formula & symmetry & theory & electron effective mass m* [m_0] \\
\hline
ordered ZnSi$_{0.5}$Ge$_{0.5}$P$_{1.5}$Sb$_{0.5}$ & P1, no. 1 & optPBE-vdW & 0.18 \\
PbGeTeO$_6$ & P312, no. 149 & HISS+SOC & 0.42 \\
Sr$_5$BaN$_3$H$_3$ & P31m, no. 157 & r²SCAN & 0.67 \\
ordered SrYAuSe$_{0.5}$S$_{2.5}$ & Pm, no. 6 & GGA-PBEsol & 0.45 \\